| formula | symmetry | system | theory | remark | result |
|---|---|---|---|---|---|
| Si$_2$(CN$_2$)N$_2$ | Aea2 | titanium interstitial defect (Ti$_\text{i}$) | HSE | - | (0/−1) thermodynamic transition level above the valence band edge 3.87 eV; (0/−1) thermodynamic transition level below the conduction band edge 1.93 eV; (−1/−2) thermodynamic transition level above the valence band edge 4.40 eV; (−1/−2) thermodynamic transition level below the conduction band edge 1.40 eV |
| zinc blende InN | - | indium antisite on the nitrogen site (In$_\text{N}$) | HSE | further charges may be stable | (+1/0) thermodynamic transition level above the valence band edge 0.47 eV; (+1/0) thermodynamic transition level below the conduction band edge 0.00 eV |